amorphous In-Zn mixed oxide with a molar In-to-Zn ratio of 1:2, Zn atom (neighbours O at 1.85, 1.89 and 1.98 Å; nearest metal Zn at 2.91 Å; 2.8 Å from the defect) at interstitial H (charge +1; as a hydroxyl; nearest metals Zn at 2.3 Å, In at 2.7 Å, Zn at 2.8 Å, In at 2.9 Å and Zn at 3.0 Å)
functional: DFT-r2SCAN
remark: not checked against measurements; a learned potential made the glass; includes a lasting rearrangement of the glass; without the cell's charged background, about 0.2 eV higher per unit of positive charge; with the core hole its sign may differ
initial-state Zn 1s core-level binding energy shift relative to the Zn average in the defect-free film: 0.63 eV
initial-state Zn 1s core-level binding energy shift relative to the same atom in the defect-free structure: 0.74 eV